1. Na7SbO6 in R3: r2SCAN+D3(BJ)-ATM ε(0) 8.0
2. Cs2TaSBr5 in I4mm: DFT-PBEsol K_0 12 GPa
3. CoNiTe2O2 in P4mm, +1.2% biaxial strain in the (001) plane: PBEsol+SOC net magnetic moment μ 0.12 μ_B/atom
4. Sn2PAs in R3m: DFT-r2SCAN formation energy from the elements 0.00 eV per atom
5. Mn in R-3m, -1% biaxial strain in the (0001) plane: DFT-r2SCAN density of states N(E) averaged over approximately E_F ± 0.2 eV 1.284 states/eV per atom, average Fermi velocity 3.028 10⁵ m/s, strain energy 4.260 meV per atom, mean in-plane stress σ_∥ (positive = tensile) -6.809 GPa
6. Lu2WMo in P4mm: r2SCAN+SOC formation energy from the elements 0.15 eV per atom
7. Heusler Co2MnGa in Fm-3m, +1% biaxial strain in the (111) plane: DFT-r2SCAN lattice parameter a 5.707 Å, theoretical density 8.667 g/cm^3, nearest-neighbor distance averaged over all atoms 2.448 Å, shortest Ga–neighbor distance in the first coordination shell 2.448 Å, longest Ga bond length in the first coordination shell 2.479 Å, relative change in the (111) interplanar spacing -0.390 %; vs expt.: unstrained Co2MnGa (L21, Fm-3m): a = 5.77 Å (298 K)
8. Ca3AgIn2 in P4/mmm: MACE-MPA-0 (machine-learned potential) formation energy from the elements -0.42 eV per atom
9. Sc2S in P-3m1, +3.6% uniaxial strain along [1-100]: TM density of states N(E) averaged over approximately E_F ± 0.2 eV 1.015 states/eV per atom, average Fermi velocity 2.267 10⁵ m/s
10. Ta2NbSi in Ama2: HSE12s calculated E_gap 0.00 eV
11. 1T-platinum disulphide in P-3m1, +3.38% shear strain between [1-100] and [0001]: HSE06+D3 frequency of the lowest Γ-point optical mode (negative values denote imaginary frequencies) 325.4 cm^-1
12. SrCaPtAg in C2: DFT-PBEsol calculated E_gap 0.00 eV
13. Zn3Mg in P63/mmc, on the lattice of Zn3Al: DFT (LDA) density of states N(E) averaged over approximately E_F ± 0.2 eV 0.305 states/eV per atom
14. Ti3Nb2AlRu6 in C2/m: revTPSS density of states N(E) averaged over approximately E_F ± 0.4 eV 0.445 states/eV per atom
15. Li2TlAsBr6 in R-3: DFT (LDA) direction-averaged hole mass m_h (harmonic mean) 0.426 m_e
16. La2Y2O4TeSe in Amm2, -2% biaxial strain in the (001) plane: DFT-PBEsol strain energy 9.668 meV per atom, mean in-plane stress σ_∥ (positive = tensile) -4.115 GPa